Calculated properties

Calculations on monoclinic BiSb3SSeTe4 [Cm] with mTASK yield an electron effective mass m* of 0.19 mₑ.
Calculations on orthorhombic ZnSiO3 [Amm2] (fixed ZnGeO3 cell) with DFT-r2SCAN yield a calculated band-gap energy of 3.27 eV.
With PET-OMAD-S (machine-learned potential), we obtain for monoclinic Li2Ga2S3Se [C2] a frequency of the lowest Γ-point optical mode (negative values denote imaginary frequencies) of 90.47 1/cm.
With DFT-r2SCAN, we obtain for tetragonal Fe2PtPd [P4/mmm] (biaxially strained by +1.6% in the (001) plane) a magnetic moment per atom of 1.79 μB/atom.
With mBEEF, we obtain for tetragonal TiCo2Pt [P4/mmm] (biaxially strained by -0.75% in the (001) plane) (remark: doubtful) a magnetic moment per atom of 0.48 μB/atom.
Calculations on Sr2CdSb2 [Cmc21] (+1% uniaxial strain along [001]) with AM05 yield a V/N of 33.2 Å³/atom.
Calculations on monoclinic K2PdO3 [C2/m] with DFT-HSE06 yield a unit-cell edge length a of 5.672 Å, a cell parameter along the b axis of 9.827 Å, a cell parameter along the c axis of 6.316 Å, a density of 4.617 g/cm3, a ⟨dNN⟩ of 2.216 Å and a β angle of the conventional unit cell of 108.1 deg. In the lab, K2PdO3 (orthorhombic) shows a density of 3.6 g/cm³ (single crystal, X-ray density, X-ray diffraction).
With vdW-DF3-opt1, we obtain for Ti2NAs [R3m] a V/N of 12.7 Å³/atom.
With PET-OMat-S (machine-learned potential), we obtain for tetragonal Ti2FeH2 [I4/mmm] a V/N of 9.6 Å³/atom.
Calculations on triclinic Cu2Hg2Ga2TeS5 [P1] (fixed Cu2Hg2In2TeS5 cell) with DFT-PBEsol yield a frequency of the lowest Γ-point optical mode (negative values denote imaginary frequencies) of 32.45 1/cm.
With DFT-PBEsol, we obtain for cubic ordered Hf0.5Zr0.5Cr2 [F-43m] an enthalpy of formation of -0.07 eV/atom.
Calculations on Y2SeS [R3m] with PET-OMat-S (machine-learned potential) yield a maximum phonon frequency at Γ (simulation cell) of 305.5 1/cm.
Calculations on orthorhombic Ti3SnO8 [C222] with GFN1-xTB (tight binding) yield a V/N of 10.4 Å³/atom.
Calculations on PdZnAgCu [P4mm] with DFT-r2SCAN yield an in-plane ρλ product of 8.849 10⁻¹⁶ Ω m² and a ρλ along the c-axis of 10.05 10⁻¹⁶ Ω m².
With DFT-PBEsol, we obtain for tetragonal BeSnGe2P4 [I-4] a frequency of the lowest Γ-point optical mode (negative values denote imaginary frequencies) of 62.21 1/cm.
With MACE-MPA-0 (machine-learned potential), we obtain for monoclinic CaHfGeO5 [C2/c] (biaxially strained by +2% in the (001) plane) a strain energy per atom of 6.503 meV/atom and an avg. in-plane stress (+ = tension) of 3.694 GPa.
With DFT-PBEsol, we obtain for orthorhombic Ca2MgO3 [Immm] (at a pressure of 1.5 GPa) (remark: without LO-TO splitting) a highest Γ-point phonon frequency of 472 1/cm.
With BEEF-vdW, we obtain for Mg3CdSe4 [R-3m] a calculated band-gap energy of 1.06 eV.
With DD-RSH-CAM+SOC, we obtain for pyrochlore Lu2Ti2O7 [Fd-3m] (biaxially strained by -0.5% in the (001) plane) a calculated band-gap energy of 5.48 eV.
With DFT-PBEsol, we obtain for tetragonal BaMg3La2 [P4/mmm] (-1.5% uniaxial strain parallel to [110]) a density of states N(E) averaged over approximately EF ± 0.2 eV of 0.922 states/eV per atom, a strain energy per atom of 0.949 meV/atom and a uniaxial stress (tension positive) of -0.673 GPa.
Calculations on Al4PAsSb2 [I-4] with DFT-r2SCAN yield an enthalpy of formation of -0.45 eV/atom.
With PET-MAD-S 1.6 (machine-learned potential), we obtain for rhombohedral TiSi3C4 [R3m] (at a pressure of 4 GPa) an average κL at 300 K of 188.7 W m⁻¹ K⁻¹, a 300 K lattice thermal conductivity (LTC) transverse to the c axis of 240.2 W m⁻¹ K⁻¹ and an orientation-averaged phonon thermal conductivity at 300 K for isotopically pure material of 218.4 W m⁻¹ K⁻¹.
Calculations on tetragonal Cd4SnS5 [I4/mmm] with DFT-r2SCAN yield a unit-cell edge length a of 3.918 Å, a cell parameter along the c axis of 27.46 Å, a density of 5.740 g/cm3 and a ⟨dNN⟩ of 2.707 Å.
With BEEF-vdW, we obtain for orthorhombic AgInSeTe [I2_12_12_1] a V/N of 32.9 Å³/atom.
Calculations on tetragonal SrLiN [I4mm] with DFT (LDA) yield a calculated lowest direct bandgap of 1.514 eV.
With MACE-MPA-0 (machine-learned potential), we obtain for hexagonal CrS [P6_3/mmc] (remark: not the ground state; without LO-TO splitting) a highest Γ-point phonon frequency of 226 1/cm.
With MACE-MPA-0 (machine-learned potential), we obtain for orthorhombic CoB [Pnma] (biaxially strained by -1.6% in the (001) plane) (remark: without LO-TO splitting) a highest Γ-point phonon frequency of 702 1/cm.
With r²SCAN+rVV10, we obtain for tetragonal OsGaAl [I4mm] a calculated lowest direct bandgap of 1.470 eV.
With DFT (LDA), we obtain for cubic CaSiO3 perovskite [Pm-3m] a frequency of the lowest Γ-point optical mode (negative values denote imaginary frequencies) of 225.3 1/cm, an average electronic part of the relative permittivity of 3.818, a static refractive index n(0) averaged over directions of 1.954 and an optical birefringence (extraordinary minus ordinary) of 0.000. As measured, CaSiO3 (wollastonite, P-1) has a refractive index of 1.632 (at 589 nm, single listed value) and a size of the birefringence of 0.014 (single crystal, at 589 nm).
Calculations on tetragonal YRuGe3 [I4mm] with DFT-r2SCAN yield a calculated band-gap energy of 0.00 eV.
With BEEF-vdW, we obtain for trigonal Tl2Ga2STe3 [P3m1] an enthalpy of formation of -0.22 eV/atom.
Calculations on trigonal BaMnZnF6 [P312] with LDA+U yield a maximum atom-resolved spin moment of 4.533 μ_B.